formula  space group  case  functional  remark  result
Pt$_{2}$Al$_{3}$  P$\bar{3}$m1  Al vacancy (V$_\text{Al}$)  DFT-PBEsol  the same calculation in r2SCAN missed its lab check on diffusion in compounds  E$_{f}$,eff (300 °C, stoichiometric composition) 1.83 eV
CoSi2  Fm-3m  Si on Co's site paired with one Co vacancy  RPBE  the same calculation in r2SCAN missed its lab check on diffusion in compounds  E$_{f}$,eff (300 °C, stoichiometric composition) 1.42 eV
IrSi  Pnma  Ir-Si divacancy  RPBE  the same calculation in r2SCAN missed its lab check on diffusion in compounds; the perfect crystal would probably distort at 0 K; the crystal distorts easily, so it may depend on the cell; may not be converged with the cell's size  E$_{f}$,eff (300 °C, stoichiometric composition) 2.92 eV
Pt adatom on Al-terminated fluorite PtAl2(111)  -  ideal bulk truncation, energetically most favorable termination  RPBE  not checked against measurements; a lower form of the defect may exist  effective formation energy (stoichiometric bulk reference, 300 °C) 1.08 eV